crystal; space group; case; theory; remark; principal ¹³C hyperfine value (smallest in size) [MHz]; principal ¹³C hyperfine value (middle in size) [MHz]; principal ¹³C hyperfine value (largest in size) [MHz]; core-polarization part of the isotropic ¹³C hyperfine coupling [MHz]
diamond (C); -; Cᵢ, charge +1, spin 1/2, about D2 symmetry, nucleus: C with 3 C at 1.28 to 1.41 Å, part of the defect and with the most spin, mean of 2 alike; HSE06 hybrid DFT; -; -6.29; -11.8; 121; -49.3
4H-SiC; P6₃mc, no. 186; O(C)–N(C), 4H polytype, charge 0, spin 1/2, on the hexagonal site of C and the quasi-cubic site of C, about Cs symmetry, nucleus: C with 4 Si at 1.89 to 1.91 Å, 3.4 Å from the atom with the most spin; HSE06 hybrid DFT; this charge is never the stable one; 11.9; 11.9; 13.0; 0.33